Computed values

iridium monosilicide [Pnma], bound Cl–vacancy pair, with the vacancy on the Ir site,, Cl coordinated by 4 Si and 1 Ir, vacancy formation energy included, Cl referenced to Cl2 gas and removed Ir to elemental Ir / r²SCAN+rVV10 on rescaled r²SCAN geometries (remark: not checked against measurements) / energy of solution ΔE_sol (ZPE not included): 3.18 eV / solution energy including r2SCAN zero-point energy: 3.21 eV
Mo3Al [Pm-3n], Na substitutional on Al (Na_{Al}) / optB86b-vdW on r²SCAN geometries (remark: not checked against measurements) / solution energy of Na relative to bulk Na and bulk Al: 4.43 eV
Ti2AlC [P6_3/mmc], Rh substitutional on Ti (Rh_{Ti}) / RPBE on r²SCAN geometries (remark: not checked against measurements) / solution energy of Rh relative to bulk Rh and bulk Ti: 1.31 eV
interstitial In in amorphous La2O3, defect charge +1, EF at mid-gap, mean over cells (lowest-energy site in each) / HSE06 on r²SCAN geometries (remark: not checked against measurements; a learned potential made the glass; the glass settled further in some cells; this method may prefer other sites) / solution energy relative to an isolated In atom: -2.65 eV
interstitial Nb in a-SiN:H with 20 at.% H, defect charge +1, EF at mid-gap, mean over cells (lowest-energy site in each) / DD-PBE0 on r²SCAN geometries (remark: not checked against measurements; the glass is a bond-switching model) / solution energy relative to an isolated Nb atom: -4.94 eV
ruthenium aluminide [Pm-3m], In substitutional on Ru (In_{Ru}), rich limits from the elemental reference phases or the onset of spontaneous vacancy formation, neglecting secondary compound phases / RPBE on r²SCAN geometries (remark: not checked against measurements) / solution energy of In under Ru-rich conditions, relative to bulk In: 1.24 eV / solution energy of In under Al-rich conditions, relative to bulk In: -0.02 eV
nickel [Fm-3m], vacancy-trapped sulfur, ferromagnetic host, sulfur adjacent to 12 nickel atoms, counting the energy to form the vacancy, supplied by H2S giving off H2 / PBEsol on rescaled RPBE geometries (remark: not checked against measurements) / energy of solution ΔE_sol (ZPE not included): 0.28 eV / ZPE-corrected solution energy (ZPE from RPBE): 0.16 eV
platinum dialuminide [Fm-3m], Cl interstitial (Cl_{i}), most stable site, Cl replaces Pt and kicks it off its lattice site, Cl bonded to 8 Al, displaced Pt off-lattice, Cl from HCl releasing H2 / r2SCAN (remark: not checked against measurements; the lowest interstitial has a host atom off its site, which may take a high barrier to reach; in the undisturbed crystal it would dissolve less, bind to vacancies much more strongly and perhaps move faster) / energy of solution ΔE_sol (ZPE not included): 1.37 eV / dissolution energy including zero-point vibrational energy: 1.35 eV
an extra Zn atom in amorphous SiOCN with 11% H, charge +1, Fermi level at mid-gap, mean over cells' lowest sites / DD-PBE0 on r²SCAN geometries (remark: not checked against measurements; the glass is a bond-switching model) / solution energy relative to an isolated Zn atom: 0.68 eV
niobium mononitride [P-6m2], Pd substitutional on N (Pd_{N}) / optB86b-vdW on r²SCAN geometries (remark: not checked against measurements) / dissolution energy of Pd with bulk Pd and N2 as reference states: 9.17 eV
titanium disilicide [Cmcm], Ir substitutional on Si (Ir_{Si}), most stable of the symmetry-inequivalent sites / RPBE on r²SCAN geometries (remark: not checked against measurements) / solution energy of Ir relative to bulk Ir and bulk Si: -0.60 eV
single Fe atom inserted into an organosilicate glass network (SiCOH) with a 2:3 ratio of methyl groups to Si atoms, defect charge +2, EF at mid-gap, mean over cells (lowest-energy site in each) / r²SCAN+rVV10 on r²SCAN geometries (remark: not checked against measurements; the glass is a bond-switching model) / insertion energy relative to bulk Fe: 4.00 eV / solution energy relative to an isolated Fe atom: -0.89 eV
TaSi2 [P6222], P trapped at a vacancy of Ta, P next to 7 Si and 2 Ta, including the vacancy's formation, P taken from PH3 with release of H2, removed Ta referred to the pure element / RPBE on rescaled r²SCAN geometries (remark: not checked against measurements) / energy of solution ΔE_sol (ZPE not included): 4.23 eV / solution energy including r2SCAN zero-point energy: 4.04 eV
nickel disilicide [Fm-3m], Sn substitutional on Si (Sn_{Si}), rich limits from the elemental reference phases or the onset of spontaneous vacancy formation, neglecting secondary compound phases / PBEsol on r²SCAN geometries (remark: not checked against measurements) / solution energy of Sn under Ni-rich conditions, relative to bulk Sn: 0.67 eV / solution energy of Sn under Si-rich conditions, relative to bulk Sn: 1.34 eV
TiSi [Pnma], Fe on Si's site / optB86b-vdW on r²SCAN geometries (remark: not checked against measurements) / solution energy of Fe relative to bulk Fe and bulk Si: 1.50 eV
Nb4N3 [I4/mmm], Re interstitial (Re_{i}) / PBEsol on r²SCAN geometries (remark: not checked against measurements) / heat of solution of Re from bulk rhenium: 7.26 eV